## C12H19Cl3O3Si2 [P-1]
r2SCAN+rVV10 results
electron occupation of the 2p subshell per oxygen atom: 4.1
centroid of the occupied O 2p PDOS (E_VBM = 0): -4.68 eV
electron occupation of the 3p subshell per chlorine atom: 5.3
centroid of the occupied Cl 3p PDOS (E_VBM = 0): -3.88 eV

## Rb2KHgF5 [Immm]
r2SCAN with spin–orbit coupling results
r²SCAN energy gap with spin-orbit interaction: 2.76 eV

## BaSr2Al5 [P63/mmc]
r2SCAN results
electron occupation of the 5p subshell per barium atom: 5.9
DOS-weighted average of E − E_F over occupied Ba 5p states: -14.32 eV
electron occupation of the 3p subshell per aluminum atom: 2.6
DOS-weighted average of E − E_F over occupied Al 3p states: -2.23 eV

## Y6GaS5 [C2/m]
r2SCAN results
bulk elastic modulus: 87 GPa